## Al2Ti (Fm-3m), (111) surface, 17.8 Å film
DFT (PBEsol) results
mean density of states in a window of roughly ±0.2 eV centred on EF: 0.844 states/eV per atom

## AgIn (P-6m2), (11-20) surface, 7.9 Å film
vdW-DF-cx results
mean density of states in a window of roughly ±0.2 eV centred on EF: 0.327 states/eV per atom

## Ge3C (P3m1, trigonal), (11-20) facet, 3.6 Å slab
DFT (PBE) results
mean density of states in a window of roughly ±0.2 eV centred on EF: 0.154 states/eV per atom

## Ti4AgCu (P4/mmm, tetragonal), (110) facet, 6.2 Å slab
optB88-vdW results
mean density of states in a window of roughly ±0.2 eV centred on EF: 1.760 states/eV per atom

## NbW2S5Se (Cm), sheet, 1 layer
rev-vdW-DF2 results
mean density of states in a window of roughly ±0.2 eV centred on EF: 0.366 states/eV per atom

## Cr3Se4 (C2/m, monoclinic), (001) facet, 16.8 Å slab
r2SCAN meta-GGA results
mean density of states in a window of roughly ±0.2 eV centred on EF: 0.262 states/eV per atom
DOS spin polarization near EF: 99.15 %
largest local magnetic moment (spin contribution): 3.657 μ_B

## CoAl3 (P4/mmm), (110) surface, 3.9 Å film
DFT (PBEsol) results
remark: doubtful
mean density of states in a window of roughly ±0.2 eV centred on EF: 1.075 states/eV per atom

## W, (001)-oriented film, thickness t ≈ 8 Å
RPBE results
mean density of states in a window of roughly ±0.2 eV centred on EF: 0.803 states/eV per atom

## BaSi (Cmcm, orthorhombic), (100) facet, 9.9 Å slab
r2SCAN+SOC results
mean density of states in a window of roughly ±0.2 eV centred on EF: 0.626 states/eV per atom

## Ti4Al2CN (P-3m1)
DFT-LDA results
mean density of states in a window of roughly ±0.2 eV centred on EF: 0.438 states/eV per atom

## ZrNiSi2 (Pmn2_1, orthorhombic)
DFT (PBEsol) results
mean density of states in a window of roughly ±0.2 eV centred on EF: 0.295 states/eV per atom

## MnNiZn2 (P4/mmm), (110) surface, 7.4 Å film
DFT (PBE) results
mean density of states in a window of roughly ±0.2 eV centred on EF: 0.672 states/eV per atom
DOS spin polarization near EF: -27.08 %
largest local magnetic moment (spin contribution): 3.112 μ_B

## ordered Zr0.5Ti0.5GeSi (C2, monoclinic), (100) facet, 8.7 Å slab
r2SCAN meta-GGA results
mean density of states in a window of roughly ±0.2 eV centred on EF: 0.411 states/eV per atom

## omega-Ti
PW91 results
mean density of states in a window of roughly ±0.2 eV centred on EF: 0.968 states/eV per atom
⟨vF⟩: 2.218 10⁵ m/s

## RuFe, (110) film, about 8 Å thick
PBE+rVV10L results
mean density of states in a window of roughly ±0.2 eV centred on EF: 1.525 states/eV per atom
DOS spin polarization near EF: -5.40 %
largest local magnetic moment (spin contribution): 2.854 μ_B

## AgCu2 (P-3m1, trigonal), (10-10) facet, 11.7 Å slab
r2SCAN meta-GGA results
mean density of states in a window of roughly ±0.2 eV centred on EF: 0.279 states/eV per atom